## the aqueous cleavage of the Si-Si bond of Si(SiH3)F2-SiH3 (a cluster model of silicon) by water (helped by NH3), 3 further explicit waters, etchant at 1 mol/L, associative path
DLPNO-CCSD(T)/CBS//B3LYP-D4 plus ωB97M-V/SMD solvation results
remark: this method missed its lab check
Gibbs energy barrier at 25 °C (largest rise from the reactants or any minimum reached first): 47.6 kJ/mol
log10 of the Eyring rate per bond in s⁻¹ (25 °C, 1 mol/L of etchant): 4.4

## isolated system of one neutral neon atom and one neutral titanium atom, minimum-energy electronic state among those found
scalar-relativistic r2SCAN results
highest occupied orbital energy (1.5 Å apart): -3.54 eV
highest occupied orbital energy (1.6 Å apart): -3.56 eV
highest occupied orbital energy (1.8 Å apart): -2.26 eV
highest occupied orbital energy (2 Å apart): -2.44 eV
highest occupied orbital energy (2.2 Å apart): -2.58 eV
highest occupied orbital energy (2.4 Å apart): -2.66 eV

## amorphous InGaZnO4, Zn atom (bonded to 4 O; 3.61 Å from the defect) at an O vacancy holding two H (charge 0; as two H on metals; the missing O was bonded to 1 Ga and 2 Zn; nearest metals Zn at 1.5 Å, Zn at 2.7 Å, Zn at 2.8 Å, Zn at 3.5 Å and Ga at 3.5 Å)
DFT (r2SCAN) results
remark: not checked against measurements; a learned potential made the glass; the structure isn't a minimum in HSE06; includes a lasting rearrangement of the glass; with the core hole its sign may differ
initial-state Zn 1s binding-energy shift (relative to its element's mean in the defect-free film): -0.03 eV
initial-state Zn 1s binding-energy shift (relative to the same atom without the defect): 0.49 eV

## amorphous Ga2O3, O atom (neighbours Ga at 1.87 Å (which has 4 O), Ga at 1.88 Å (5 O), Ga at 1.89 Å (4 O); 2.4 Å from the defect) at an O vacancy (charge 0; the missing O was bonded to 4 Ga; nearest metals Ga at 1.5 Å, Ga at 1.8 Å, Ga at 2.3 Å, Ga at 2.3 Å and Ga at 3.4 Å), 1 eV broadening, energy scale calibrated to ZnO's measured peak
LAK with a full core hole on r2SCAN geometries results
remark: such values missed their lab check; a learned potential made the glass
onset of the O K-edge absorption (where the cross-section reaches 0.25 Mb): 532.95 eV
centroid of the O K-edge absorption (over 528 to 548 eV): 539.01 eV
peak energy of the O K-edge absorption (1st of 3 peaks): 534.4 eV
peak energy of the O K-edge absorption (2nd of 3 peaks): 536.5 eV
peak energy of the O K-edge absorption (3rd of 3 peaks): 544.4 eV